Simulation summary

* Ruddlesden-Popper Sr2TiO4 with 1 Pb for Sr in 4 formula units, stress-free, space group Cm, the ideal Ruddlesden-Popper cell's axes a ≤ b, single domain at 0 K and fixed strain: PBEsol (remark: the same calculation in r2SCAN+rVV10 missed its lab check; the cell is polar, so this may be a frozen ferroelectric's response) orientationally averaged static dielectric constant 69.4, static dielectric constant along a 103, b-axis static dielectric constant 82.0, ε_c(0) 23.6
* O-deficient, Sc-doped monoclinic HfO₂ (P21/c), 6.25% of cation sites holding Sc and 1.56% of O sites empty for charge neutrality, Hf₃₀Sc₂O₆₃ SQS supercell, one configuration, matched to the polar phase's (111) plane at +3% biaxial strain, own lowest-energy orientation: PBEsol (remark: not checked against measurements) one third of the trace of the static dielectric tensor at fixed strain 19.3, out-of-plane static dielectric constant (constant strain, long axis ~55° and twofold axis ~55° from the film normal, normal inside the obtuse angle) 19.3, average high-frequency dielectric constant ε_∞ 5.04, minimum principal value of the static relative permittivity tensor at fixed strain 15.9, second-largest principal static permittivity at constant strain 20.1, maximum principal value of the clamped static dielectric tensor (constant strain) 22.0